Computed values

DFT-PBE predicts that VNbS4 (Cmmm) (+1% biaxial strain in the (001) plane) has a near-Fermi-level density of states (DOS, window half-width ≈ 0.2 eV) of 0.693 states/eV per atom, a DOS spin polarization near EF of 26.65 %, a largest on-site spin moment of 0.931 μ_B, an E_strained − E_unstrained of 2.095 meV atom⁻¹ and an average in-plane normal stress (+ tensile, − compressive) of 1.874 GPa.

DFT-PBEsol predicts that InRuSn4 (I4/mcm, no. 140) has a computed energy gap of 0.00 eV.

vdW-DF2 predicts that TiZr3O8 (P2/m) has a computed Eg (direct) of 2.361 eV.

DFT-PBEsol predicts that Hf4CN3 (Pm-3m) has a near-Fermi-level density of states (DOS, window half-width ≈ 0.2 eV) of 0.259 states/eV per atom.

r2SCAN+rVV10 predicts that NbWS2Te2 (P-6m2, no. 187) has a near-Fermi-level density of states (DOS, window half-width ≈ 0.2 eV) of 0.774 states/eV per atom.

DFT-PBEsol gives SrCaHf2O6 (P4/mmm, no. 123) (under an applied pressure of 8 GPa) a computed Eg (direct) of 3.830 eV.

PET-OMat-S (machine-learned potential) gives Mn2PtNi5 (Cmmm, no. 65) (uniaxial [100] strain of +1%) a volume of 12.0 Å^3/atom.

PET-OMat-S (machine-learned potential) gives TiMoAlC (P-3m1, no. 164) (+3% (0001) biaxial strain) (remark: without LO-TO splitting) a maximum zone-center phonon frequency (no LO-TO splitting) of 608 cm-1.